Relaxed structures from a DFT study of interstitial O near the interface of Al2O3 on Al0.25Ga0.75N(0001)

They can include metastable forms and reference structures, such as a clean host or a free molecule. Learned potentials proposed many of the starting structures, and made any amorphous part.

A periodic cell (Al71Ga56H4N75O80, charge -2), relaxed in r2SCAN:
286
Lattice="11.4785 0 0 -0.4415 11.47 0 -0.3357 -0.4538 23.5157" pbc="T T T"
N 3.478 0.882 0.027
N 5.56 3.182 0.063
N 10.946 4.788 0.094
N 7.834 5.49 0.073
N 0.787 10.093 0.071
N 0.342 1.672 0.206
N 8.717 2.401 0.171
N 2.508 3.964 0.184
N 4.726 6.299 0.234
N 6.912 8.593 0.192
N 3.937 9.329 0.248
N 6.522 0.168 0.322
N 1.731 7.077 0.288
N 10.027 7.838 0.342
N 9.085 10.92 0.34
Al 5.157 1.462 0.727
Ga 2.167 2.159 0.743
Ga 10.472 3.01 0.743
Ga 7.333 3.72 0.684
Ga 2.556 10.618 0.75
Ga 4.304 4.477 0.764
Ga 1.211 5.248 0.8
Ga 9.568 5.987 0.793
Ga 6.533 6.761 0.781
Al 3.487 7.571 0.839
Ga 0.349 8.348 0.839
Ga 10.935 11.331 0.799
Al 8.267 0.724 0.885
Ga 8.652 9.088 0.901
Al 5.652 9.835 0.85
N 5.161 1.394 2.681
N 2.142 2.161 2.722
N 10.51 2.971 2.706
N 7.389 3.728 2.694
N 4.308 4.494 2.739
N 6.522 6.802 2.747
N 3.392 7.564 2.736
N 5.653 9.896 2.745
N 2.544 10.669 2.724
N 8.229 0.686 2.766
N 1.23 5.307 2.764
N 9.607 6.01 2.76
N 0.388 8.308 2.791
N 8.717 9.092 2.822
N 10.937 11.372 2.751
Al 6.492 0.186 3.339
Al 3.435 0.93 3.34
Ga 8.729 2.48 3.349
Ga 5.629 3.198 3.318
Ga 2.54 3.977 3.337
Ga 4.748 6.287 3.348
Ga 3.862 9.366 3.342
Ga 0.355 1.697 3.355
Ga 10.945 4.748 3.377
Ga 7.828 5.504 3.354
Al 1.678 7.048 3.37
Ga 10.064 7.805 3.371
Ga 6.944 8.582 3.403
Ga 0.801 10.116 3.389
Ga 9.154 10.893 3.389
N 6.52 0.183 5.241
N 3.404 0.901 5.259
N 0.311 1.728 5.315
N 8.784 2.481 5.311
N 5.645 3.22 5.283
N 2.543 3.983 5.296
N 10.928 4.71 5.339
N 7.813 5.549 5.311
N 4.797 6.321 5.312
N 1.667 7.043 5.271
N 10.035 7.842 5.327
N 3.84 9.394 5.298
N 0.826 10.132 5.34
N 9.171 10.844 5.344
N 6.989 8.568 5.357
Ga 8.285 0.687 5.923
Ga 5.175 1.435 5.902
Ga 2.098 2.202 5.945
Al 10.504 2.965 5.946
Ga 7.417 3.739 5.916
Ga 4.318 4.514 5.89
Ga 1.224 5.262 5.948
Ga 9.608 6.03 5.917
Al 6.533 6.811 5.908
Ga 3.431 7.588 5.915
Ga 0.348 8.331 5.933
Al 8.736 9.089 5.924
Ga 5.633 9.873 5.915
Al 2.552 10.637 5.924
Ga 11.39 -0.076 5.959
N 4.276 4.507 7.833
N 6.547 6.814 7.795
N 8.762 9.104 7.817
N 2.577 10.619 7.822
N -0.049 -0.037 7.915
N 8.291 0.715 7.88
N 5.165 1.454 7.85
N 2.065 2.249 7.923
N 10.504 2.914 7.851
N 7.45 3.707 7.868
N 1.26 5.24 7.918
N 9.627 6.018 7.856
N 3.444 7.636 7.866
N 0.355 8.325 7.879
N 5.593 9.883 7.861
Ga 5.638 3.245 8.436
Ga 4.772 6.312 8.417
Ga 6.975 8.626 8.442
Ga 6.508 0.201 8.502
Ga 3.397 0.938 8.512
Al 0.338 1.708 8.541
Al 8.761 2.457 8.467
Al 2.576 3.993 8.494
Ga 10.92 4.729 8.51
Ga 7.854 5.53 8.476
Ga 1.69 7.064 8.511
Ga 10.065 7.797 8.507
Al 3.865 9.39 8.477
Ga 0.818 10.104 8.533
Ga 9.202 10.89 8.494
N 8.795 2.472 10.348
N 4.795 6.296 10.331
N 5.621 3.278 10.364
N 2.663 4.021 10.405
N 7.836 5.539 10.421
N 10.072 7.759 10.443
N 6.957 8.709 10.371
N 3.871 9.436 10.372
N 9.227 10.89 10.432
N 6.469 0.215 10.459
N 3.367 0.917 10.475
N 0.315 1.712 10.48
N 10.893 4.703 10.461
N 1.718 7.058 10.47
N 0.866 10.066 10.486
Ga 7.422 3.719 10.923
Ga 1.24 5.246 10.949
Ga 5.128 1.525 11.027
Al 4.411 4.577 10.983
Ga 6.534 6.873 10.973
Ga 3.517 7.613 10.989
Ga 8.77 9.111 11.011
Al 5.616 9.915 10.993
Ga -0.043 -0.146 11.149
Ga 8.295 0.689 11.063
Ga 2.088 2.271 11.081
Al 10.475 2.952 11.067
Ga 0.351 8.272 11.141
Al 2.564 10.625 11.115
Ga 9.574 6.003 11.197
H 8.323 0.656 12.593
O 7.358 3.34 12.748
O 4.828 4.767 12.722
O 1.018 5.137 12.741
O 6.705 7.356 12.725
O 5.395 9.905 12.735
O 4.741 2.029 12.828
O 3.975 7.487 12.766
O 9.131 8.976 12.821
O 10.405 3 12.881
O -0.21 10.839 12.941
O 2.639 10.83 12.905
O 1.877 2.523 12.979
O 9.071 6.063 13.025
O 0.235 7.969 13.003
Al 5.72 3.368 13.623
Al 8.263 7.639 13.586
Al 0.489 3.698 13.739
Al 5.411 8.282 13.714
Al 8.777 2.846 13.763
Al 4.081 6.025 13.79
Al 4.205 10.702 13.825
Al 10.688 9.309 13.892
Al 3.317 2.222 13.975
Al 0.798 6.533 13.987
Al 1.599 -0.183 14.187
O 2.51 6.009 14.533
O 8.681 1.26 14.608
O -0.326 5.212 14.672
O 5.525 0.401 14.816
O 4.217 3.53 14.803
O 7.012 8.565 14.768
Al 9.382 5.651 14.864
O 5.212 6.774 14.883
O 4.279 9.288 14.872
O 3.061 0.78 15.006
O 0.384 0.871 15.015
O 9.518 7.522 14.999
O 6.699 2.893 15.094
O 9.01 3.917 15.091
O 0.756 9.815 15.068
O 9.506 10.183 15.088
Al 10.152 0.441 15.261
Al 7.041 1.069 15.437
O 0.942 3.312 15.446
O 0.71 7.308 15.606
O 7.573 5.82 15.674
Al 8.05 9.535 15.851
Al 6.555 7.237 16.047
Al 7.502 4.098 16.241
Al 2.231 6.42 16.234
Al 4.493 0.779 16.362
Al -0.013 4.661 16.423
O 7.291 11.003 16.407
Al 4.413 3.885 16.529
Al 0.952 8.845 16.53
Al 0.55 1.892 16.555
Al 4.068 9.032 16.577
O 10.29 1.208 16.812
O 9.926 5.681 16.852
Al 9.668 7.456 16.898
O 2.637 8.064 16.852
O 6.157 1.321 17.036
O 3.477 5.276 17.019
O 8.018 8.188 17.016
O 3.836 2.314 17.139
O 5.362 7.966 17.246
O 5.966 4.347 17.278
O 10.777 8.785 17.297
O 3.968 10.678 17.298
O 1.166 5.522 17.368
O -0.256 3.312 17.575
O 8.533 3.708 17.698
Al 7.164 0.271 17.935
O 1.511 1.316 17.98
Al 9.619 2.355 17.971
O 1.536 9.772 18.334
Al 9.104 5.236 18.592
Al 2.58 5.316 18.629
O 8.467 1.1 18.679
Al 3.331 2.274 18.843
O 9.72 7.05 18.884
Al 5.004 7.529 18.943
Al 10.311 9.272 18.936
Al 1.533 -0.112 19.043
Al 5.814 4.56 19.086
O 5.912 10.678 19.086
O 2.133 3.632 19.151
O 8.688 10.004 19.239
Al 4.09 10.573 19.216
O -0.639 10.963 19.186
Al 0.301 3.313 19.343
O 4.504 5.875 19.271
O 3.751 8.752 19.321
O 3.406 0.533 19.465
O 10.532 2.051 19.529
O 1.643 6.646 19.457
Al 1.922 8.422 19.508
Al 9.828 0.389 19.595
O 4.847 3.111 19.567
O 10.662 4.803 19.571
O 7.502 5.114 19.584
Al -0.191 6.594 19.746
Al 7.103 9.537 19.692
O 6.454 7.956 19.808
O 0.058 8.472 19.993
O 1.565 -0.33 21.016
O 0.551 3.45 21.229
O 3.986 10.554 21.213
O 9.263 0.515 21.319
O 6.689 1.969 21.29
O 3.38 2.2 21.442
Al 5.203 2.849 21.415
O 5.761 4.686 21.416
O 2.936 5.063 21.428
O 2.02 8.633 21.352
Al 3.161 0.38 21.536
O 8.91 3.755 21.481
Al 7.564 5.039 21.492
O 10.799 6.288 21.492
O 7.202 9.646 21.477
O 8 6.834 21.619
O 4.798 7.55 21.619
Al 0.444 9.533 21.617
Al 10.592 4.442 21.653
Al 6.59 7.968 21.747
O 9.987 9.2 21.682
Al 8.318 2.032 21.784
Al 2.225 3.559 21.806
Al 4.401 5.803 21.841
Al 3.653 8.926 21.876
Al 9.606 7.46 22.026
Al 8.699 10.378 22.031
H 0.018 1.205 22.699
H 6.207 -0.295 22.811
H 1.39 6.616 22.78

A periodic cell (Al71Ga56H4N75O80, charge -2), relaxed in r2SCAN:
286
Lattice="11.4785 0 0 -0.4415 11.47 0 -0.3357 -0.4538 23.5157" pbc="T T T"
N 3.509 0.908 0.055
N 5.609 3.181 0.105
N 2.533 4.015 0.129
N 10.95 4.817 0.106
N 7.866 5.507 0.097
N 0.817 10.116 0.088
N 0.37 1.7 0.208
N 8.744 2.403 0.151
N 4.729 6.3 0.223
N 6.954 8.602 0.194
N 3.964 9.336 0.241
N 6.549 0.171 0.32
N 1.746 7.095 0.278
N 10.064 7.856 0.321
N 9.133 10.929 0.335
Al 5.189 1.469 0.744
Ga 2.197 2.198 0.725
Ga 10.49 3.026 0.733
Ga 7.369 3.731 0.692
Ga 2.59 10.634 0.747
Ga 4.332 4.471 0.758
Ga 1.226 5.267 0.786
Ga 9.585 6.017 0.805
Ga 6.553 6.771 0.778
Al 3.501 7.586 0.83
Ga 0.374 8.372 0.842
Al 5.677 9.837 0.839
Ga 10.975 11.358 0.807
Al 8.297 0.726 0.87
Ga 8.69 9.098 0.895
N 5.176 1.395 2.693
N 2.155 2.179 2.712
N 10.519 2.981 2.7
N 7.407 3.733 2.705
N 4.315 4.497 2.736
N 6.525 6.805 2.744
N 3.399 7.566 2.73
N 5.665 9.897 2.739
N 2.558 10.675 2.726
N 8.243 0.69 2.757
N 1.239 5.314 2.755
N 9.617 6.025 2.771
N 0.397 8.315 2.795
N 8.731 9.097 2.819
N 10.952 11.385 2.758
Al 6.505 0.186 3.333
Al 3.443 0.938 3.333
Ga 0.367 1.713 3.348
Ga 8.741 2.483 3.347
Ga 5.64 3.202 3.313
Ga 2.548 3.988 3.336
Ga 4.752 6.289 3.343
Ga 3.871 9.368 3.334
Ga 10.954 4.756 3.371
Ga 7.836 5.511 3.355
Al 1.685 7.051 3.366
Ga 10.075 7.814 3.377
Ga 6.953 8.584 3.393
Ga 0.813 10.124 3.385
Ga 9.166 10.9 3.38
N 6.516 0.177 5.236
N 3.396 0.9 5.256
N 0.306 1.733 5.312
N 8.782 2.48 5.312
N 5.638 3.219 5.283
N 2.537 3.984 5.297
N 10.925 4.71 5.337
N 7.805 5.549 5.316
N 4.789 6.316 5.309
N 1.661 7.037 5.271
N 10.028 7.839 5.334
N 3.832 9.385 5.291
N 0.819 10.13 5.339
N 9.165 10.843 5.337
N 6.979 8.561 5.35
Ga 11.382 -0.073 5.943
Ga 8.278 0.685 5.912
Ga 5.17 1.431 5.891
Ga 2.092 2.202 5.94
Al 10.499 2.967 5.946
Ga 7.41 3.735 5.911
Ga 4.311 4.512 5.891
Ga 9.601 6.022 5.916
Al 6.52 6.806 5.909
Ga 3.425 7.579 5.913
Ga 0.342 8.328 5.926
Al 8.722 9.089 5.912
Ga 5.622 9.865 5.904
Al 2.547 10.63 5.913
Ga 1.216 5.257 5.952
N 5.147 1.44 7.843
N 4.254 4.497 7.837
N 6.514 6.801 7.802
N 8.725 9.101 7.803
N 5.56 9.865 7.85
N 2.557 10.597 7.813
N -0.074 -0.037 7.901
N 8.269 0.71 7.868
N 2.045 2.241 7.92
N 10.487 2.918 7.858
N 7.429 3.696 7.866
N 1.241 5.226 7.93
N 9.607 6 7.86
N 3.421 7.613 7.868
N 0.33 8.312 7.876
Ga 5.616 3.234 8.428
Ga 4.741 6.293 8.444
Ga 6.938 8.616 8.436
Ga 6.489 0.176 8.483
Ga 3.373 0.919 8.487
Al 0.316 1.703 8.534
Al 8.742 2.448 8.461
Al 2.56 3.979 8.503
Ga 10.906 4.726 8.534
Ga 7.826 5.519 8.469
Ga 1.667 7.05 8.51
Ga 10.024 7.792 8.473
Al 3.838 9.362 8.478
Ga 0.787 10.101 8.504
Ga 9.174 10.886 8.473
N 8.776 2.456 10.341
N 6.443 0.168 10.434
N 3.329 0.879 10.442
N 5.59 3.252 10.356
N 2.639 3.994 10.424
N 7.789 5.524 10.416
N 4.744 6.261 10.372
N 9.996 7.76 10.402
N 6.897 8.694 10.366
N 3.82 9.379 10.378
N 9.183 10.882 10.407
N 0.283 1.705 10.476
N 10.881 4.709 10.519
N 1.664 7.039 10.474
N 0.807 10.061 10.456
Ga 7.393 3.694 10.91
Ga 5.108 1.471 10.957
Al 4.392 4.534 11.036
Ga 1.239 5.227 10.978
Ga 6.486 6.861 10.972
Ga 8.703 9.112 10.977
Al 5.551 9.89 11.019
Ga -0.099 -0.15 11.126
Ga 8.255 0.673 11.055
Ga 2.064 2.232 11.068
Al 10.443 2.939 11.086
Ga 3.457 7.565 11.051
Ga 0.278 8.276 11.05
Al 2.514 10.587 11.081
Ga 9.511 6.017 11.177
H 8.266 0.614 12.584
O 7.347 3.281 12.714
O 6.575 7.378 12.72
O 4.754 1.865 12.751
O 4.813 4.646 12.796
O 1.221 5.146 12.837
O 8.986 9.003 12.803
O 5.228 9.883 12.753
O 10.405 3.002 12.899
O 3.79 7.341 12.865
O 0.011 7.944 12.88
O 2.516 10.758 12.856
O -0.341 10.854 12.931
O 1.874 2.471 12.987
O 8.976 6.107 13.001
Al 5.724 3.19 13.62
Al 8.137 7.66 13.573
Al 0.499 3.664 13.741
Al 5.268 8.296 13.737
Al 8.716 2.812 13.813
Al 0.552 6.526 13.784
Al 10.52 9.3 13.836
Al 3.344 2.037 13.897
Al 4.128 5.913 13.902
Al 4.063 10.747 13.901
Al 1.094 11.171 14.136
O 8.726 1.201 14.6
O -0.418 5.272 14.606
O 5.566 0.362 14.837
O 4.357 3.092 14.84
Al 9.285 5.666 14.822
O 6.98 8.605 14.762
O 3.121 0.559 14.905
O 5.207 6.86 14.885
O 4.136 9.282 14.907
O 0.622 9.654 14.92
O 6.847 2.821 15.021
O 9.583 7.544 14.976
O 0.456 0.798 15.089
O 9.021 3.927 15.09
O 1.446 7.167 15.079
O 9.46 10.181 15.115
O 3.201 5.242 15.215
Al 10.193 0.427 15.27
Al 7.074 1.025 15.464
O 0.826 3.332 15.455
O 7.517 5.84 15.543
Al 7.994 9.566 15.868
Al 6.529 7.263 16.029
Al 7.449 4.104 16.185
Al 0.951 8.484 16.163
Al 4.513 0.85 16.358
Al 4.107 4.027 16.402
Al -0.148 4.692 16.389
Al 2.325 6.224 16.462
O 7.253 11.011 16.468
Al 0.534 1.906 16.601
Al 3.979 9.042 16.629
O 10.285 1.236 16.807
O 9.734 5.655 16.816
Al 9.637 7.433 16.913
O 6.146 1.384 17.044
O 2.51 8.089 17.032
O 8.005 8.179 16.986
O 3.738 2.351 17.108
O 5.834 4.429 17.105
O 0.764 5.917 17.179
O 5.318 7.956 17.245
O -0.535 8.651 17.195
O 3.942 10.714 17.289
O -0.273 3.357 17.595
O 3.243 5.107 17.594
O 8.44 3.673 17.68
Al 7.072 0.293 17.989
O 1.486 1.366 18.041
Al 9.573 2.35 17.978
Al 9.07 5.222 18.569
O 8.455 1.064 18.681
Al 3.312 2.323 18.812
O 9.733 7.078 18.827
Al 5.859 4.536 18.922
Al 10.38 9.217 18.851
O 1.993 10.005 18.888
Al 5.136 7.55 18.976
O 5.841 10.664 19.107
O -0.573 10.915 19.109
Al 1.56 0.008 19.205
O 8.739 9.98 19.19
Al 3.821 10.521 19.205
Al 0.267 3.311 19.371
O 2.102 3.56 19.395
Al 2.932 5.236 19.353
O 4.73 5.907 19.433
O 3.845 8.619 19.445
Al 9.858 0.332 19.541
O 10.526 2.02 19.512
O 4.832 3.203 19.548
O 10.616 4.801 19.548
O 1.711 6.551 19.519
O 3.423 0.705 19.576
O 7.49 5.105 19.55
Al -0.138 6.558 19.636
Al 1.999 8.353 19.55
Al 7.119 9.615 19.7
O 6.579 7.991 19.813
O 0.142 8.431 19.862
O 1.516 -0.203 21.139
O 3.062 5.056 21.249
O 3.915 10.555 21.216
O 9.314 0.502 21.286
O 6.717 1.957 21.255
O 0.51 3.482 21.276
Al 5.249 2.861 21.413
O 10.845 6.301 21.437
O 2.01 8.586 21.41
O 3.47 2.261 21.55
O 8.917 3.762 21.475
O 5.819 4.645 21.53
Al 7.583 5.037 21.495
O 7.273 9.674 21.487
Al 3.193 0.443 21.564
O 8.053 6.823 21.613
O 10.076 9.203 21.64
Al 0.5 9.577 21.631
Al 2.235 3.558 21.729
Al 10.581 4.482 21.675
O 4.882 7.561 21.662
Al 6.665 7.991 21.742
Al 8.348 2.019 21.757
Al 3.674 8.915 21.85
Al 4.516 5.816 21.852
Al 9.668 7.463 21.997
Al 8.781 10.382 22.027
H 0.05 1.214 22.702
H 6.227 -0.284 22.809
H 1.378 6.674 22.772

A periodic cell (Al71Ga56H4N75O80), relaxed in r2SCAN:
286
Lattice="11.4785 0 0 -0.4415 11.47 0 -0.3357 -0.4538 23.5157" pbc="T T T"
N 3.474 0.866 0.02
N 5.568 3.16 0.031
N 8.712 2.383 0.147
N 2.525 3.978 0.123
N 10.937 4.779 0.139
N 7.834 5.48 0.072
N 0.797 10.074 0.074
N 0.345 1.67 0.199
N 4.709 6.271 0.222
N 6.92 8.585 0.198
N 6.527 0.152 0.319
N 1.73 7.065 0.288
N 10.03 7.834 0.348
N 3.952 9.313 0.266
N 9.108 10.916 0.333
Al 5.16 1.443 0.724
Ga 2.17 2.162 0.728
Ga 7.337 3.704 0.686
Ga 10.461 2.989 0.757
Ga 4.314 4.444 0.772
Ga 1.216 5.237 0.808
Ga 9.558 5.99 0.822
Ga 6.536 6.755 0.79
Ga 2.562 10.604 0.764
Ga 10.951 11.327 0.809
Al 8.272 0.709 0.881
Al 3.482 7.561 0.851
Ga 0.348 8.338 0.862
Ga 8.66 9.09 0.909
Al 5.662 9.827 0.869
N 5.154 1.39 2.67
N 2.137 2.164 2.702
N 10.498 2.964 2.708
N 7.38 3.721 2.686
N 4.301 4.482 2.73
N 6.509 6.794 2.742
N 3.385 7.554 2.737
N 2.539 10.664 2.725
N 8.223 0.682 2.759
N 1.227 5.298 2.76
N 9.594 6.008 2.772
N 0.38 8.301 2.8
N 8.709 9.091 2.824
N 5.648 9.89 2.753
N 10.934 11.369 2.752
Al 6.486 0.184 3.339
Al 3.428 0.929 3.336
Ga 5.623 3.188 3.323
Ga 2.534 3.97 3.344
Ga 3.855 9.36 3.347
Ga 0.35 1.697 3.354
Ga 8.717 2.474 3.354
Ga 10.936 4.742 3.378
Ga 7.814 5.496 3.361
Ga 4.738 6.277 3.353
Al 1.669 7.039 3.375
Ga 10.052 7.804 3.382
Ga 6.936 8.576 3.407
Ga 0.794 10.113 3.395
Ga 9.147 10.893 3.391
N 6.501 0.187 5.239
N 3.388 0.904 5.253
N 0.296 1.733 5.312
N 8.766 2.485 5.312
N 5.627 3.219 5.283
N 2.528 3.982 5.296
N 10.911 4.711 5.336
N 7.79 5.547 5.314
N 4.778 6.316 5.309
N 1.649 7.039 5.271
N 10.013 7.843 5.331
N 3.821 9.393 5.296
N 0.807 10.135 5.34
N 9.151 10.849 5.342
N 6.966 8.565 5.355
Ga 11.369 -0.07 5.949
Ga 8.263 0.693 5.92
Ga 5.157 1.437 5.903
Ga 2.082 2.201 5.944
Al 10.486 2.968 5.946
Ga 7.397 3.739 5.921
Ga 4.302 4.511 5.894
Ga 1.206 5.259 5.945
Ga 9.587 6.028 5.912
Al 6.51 6.81 5.909
Ga 3.414 7.586 5.909
Ga 0.328 8.332 5.922
Al 8.71 9.094 5.918
Ga 5.613 9.876 5.907
Al 2.534 10.64 5.918
N 4.25 4.508 7.838
N 6.51 6.818 7.798
N 8.719 9.116 7.811
N 2.55 10.626 7.818
N -0.082 -0.024 7.905
N 8.26 0.73 7.877
N 5.141 1.461 7.855
N 2.042 2.25 7.924
N 10.479 2.927 7.857
N 7.42 3.713 7.876
N 1.234 5.242 7.917
N 9.596 6.019 7.853
N 3.418 7.637 7.859
N 0.323 8.331 7.867
N 5.561 9.893 7.853
Ga 5.611 3.251 8.444
Ga 4.735 6.312 8.419
Ga 6.929 8.632 8.43
Ga 6.482 0.205 8.498
Ga 3.375 0.942 8.507
Al 0.312 1.717 8.531
Al 8.734 2.468 8.469
Al 2.55 3.994 8.489
Ga 10.896 4.742 8.507
Ga 7.82 5.538 8.468
Ga 1.662 7.071 8.485
Ga 10.025 7.808 8.469
Al 3.836 9.392 8.461
Ga 0.782 10.116 8.501
Ga 9.166 10.905 8.47
N 4.738 6.296 10.344
N 8.771 2.492 10.358
N 5.589 3.288 10.383
N 2.627 4.021 10.405
N 7.789 5.559 10.419
N 1.673 7.074 10.444
N 10.009 7.787 10.404
N 6.888 8.715 10.367
N 3.829 9.431 10.357
N 9.177 10.908 10.41
N 6.441 0.219 10.461
N 3.344 0.918 10.482
N 0.287 1.727 10.48
N 10.869 4.738 10.479
N 0.812 10.083 10.457
Ga 7.394 3.736 10.923
Ga 1.219 5.267 10.928
Ga 8.699 9.13 10.939
Ga 5.11 1.526 11.022
Al 4.367 4.577 10.997
Ga 6.474 6.883 10.956
Ga 3.464 7.619 10.977
Al 5.556 9.931 11.004
Ga -0.099 -0.133 11.111
Ga 8.26 0.704 11.063
Ga 2.065 2.27 11.068
Al 10.455 2.977 11.054
Ga 0.293 8.288 11.06
Al 2.517 10.613 11.066
Ga 9.526 6.043 11.161
H 8.296 0.681 12.596
O 6.53 7.353 12.732
O 5.26 9.938 12.745
O 7.355 3.382 12.761
O 4.755 4.75 12.763
O 1.161 5.197 12.759
O 3.82 7.484 12.796
O 8.946 8.991 12.771
O 4.761 2.002 12.856
O 10.441 3.077 12.88
O 0.085 7.935 12.9
O -0.341 10.847 12.925
O 2.526 10.751 12.859
O 1.89 2.524 12.999
O 8.971 6.125 12.992
Al 8.095 7.653 13.541
Al 5.719 3.372 13.639
Al 0.546 3.751 13.681
Al 5.265 8.333 13.711
Al 8.799 2.902 13.753
Al 4.018 6.029 13.797
Al 10.447 9.25 13.787
Al 0.888 6.653 13.901
Al 4.095 10.795 13.871
Al 3.338 2.177 13.977
Al 1.131 11.193 14.05
O 8.734 1.324 14.608
O -0.303 5.489 14.655
O 2.481 6.061 14.696
O 5.604 0.382 14.848
Al 9.369 5.747 14.758
O 6.928 8.591 14.756
O 3.173 0.612 14.89
O 4.198 3.487 14.87
O 5.098 6.794 14.947
O 4.174 9.329 14.891
O 0.521 9.589 14.859
O 9.513 7.626 14.953
O 9.445 10.238 15.047
O 0.515 0.765 15.075
O 6.734 2.928 15.104
O 9.063 4.012 15.052
O 1.163 8.305 15.135
Al 10.212 0.477 15.229
Al 7.097 1.106 15.447
O 0.872 3.417 15.405
O 7.553 5.881 15.592
Al 8 9.58 15.81
Al 6.521 7.264 16.021
Al 7.543 4.158 16.202
Al 4.59 0.697 16.382
Al -0.053 4.849 16.378
Al 2.569 6.204 16.438
O 7.314 11.048 16.419
Al 0.605 1.962 16.548
Al 4.434 3.743 16.619
Al 4.087 9.007 16.591
O 10.356 1.363 16.73
O 9.834 5.742 16.866
O 0.877 6.319 16.889
Al 9.578 7.496 16.868
O 2.823 7.851 16.986
O 7.984 8.24 16.986
Al 1.044 8.337 16.958
O 6.196 1.353 17.063
O 3.833 2.167 17.126
O 5.973 4.382 17.257
O 3.282 4.914 17.349
O 5.411 7.986 17.266
O 10.81 8.684 17.295
O 4.006 10.627 17.342
O -0.108 3.475 17.578
O 8.555 3.733 17.672
Al 7.206 0.296 17.955
O 1.559 1.261 17.957
Al 9.657 2.399 17.955
O 1.576 9.568 18.33
O 8.55 1.106 18.642
Al 9.098 5.272 18.6
Al 3.223 2.151 18.792
O 9.706 7.114 18.949
Al 1.569 -0.229 18.992
Al 5.091 7.567 18.962
Al 10.297 9.151 18.974
Al 5.895 4.524 19.079
O 5.954 10.707 19.115
O -0.598 10.872 19.114
O 8.717 10.003 19.229
O 2.109 3.519 19.279
Al 2.956 5.142 19.293
O 4.652 5.903 19.293
Al 4.146 10.544 19.271
Al 0.289 3.368 19.378
O 1.687 6.493 19.419
O 3.802 8.721 19.392
O 3.396 0.444 19.454
O 10.616 2.036 19.461
O 4.766 3.169 19.52
O 10.644 4.835 19.539
Al 9.901 0.362 19.553
O 7.535 5.107 19.59
Al 2.002 8.296 19.61
Al 7.143 9.571 19.727
Al -0.19 6.556 19.78
O 6.522 7.982 19.828
O 0.131 8.387 20.007
O 1.153 11.045 20.987
O 6.709 1.964 21.202
O 3.068 4.99 21.196
O 4.01 10.529 21.237
O 9.318 0.515 21.28
O 0.534 3.512 21.254
O 3.398 2.151 21.424
Al 5.213 2.814 21.408
O 5.792 4.645 21.41
O 2.064 8.533 21.407
O 8.928 3.739 21.48
Al 7.587 5.025 21.524
O 10.812 6.262 21.521
O 7.243 9.659 21.503
Al 3.16 0.332 21.554
O 8.018 6.817 21.627
O 4.842 7.52 21.625
O 10.019 9.179 21.642
Al 0.476 9.477 21.644
Al 8.327 2.01 21.764
Al 2.237 3.51 21.755
Al 10.579 4.441 21.751
Al 6.632 7.974 21.768
Al 4.479 5.781 21.88
Al 3.697 8.899 21.913
Al 9.618 7.448 22.039
Al 8.751 10.386 22.028
H -0.001 1.197 22.693
H 6.214 -0.324 22.809
H 1.361 6.639 22.783
